First-principles data

1. InLa6Zn (space group I4/mmm): r2SCAN Fermi-level DOS projected onto La 5d orbitals (per eV per La atom) 0.70, Fermi-level DOS projected onto La 4f orbitals (per eV per La atom) 0.098, Fermi-level DOS projected onto Zn 3d orbitals (per eV per Zn atom) 0.008, Fermi-level DOS projected onto In 5s orbitals (per eV per In atom) 0.014, Fermi-level DOS projected onto In 5p orbitals (per eV per In atom) 0.65
2. Ag2BiIn2 (space group P4/mbm): r2SCAN Fermi-level DOS projected onto Ag 4d orbitals (per eV per Ag atom) 0.045, Fermi-level DOS projected onto In 5s orbitals (per eV per In atom) 0.15, Fermi-level DOS projected onto In 5p orbitals (per eV per In atom) 0.30, Fermi-level DOS projected onto Bi 6s orbitals (per eV per Bi atom) 0.036, Fermi-level DOS projected onto Bi 6p orbitals (per eV per Bi atom) 0.56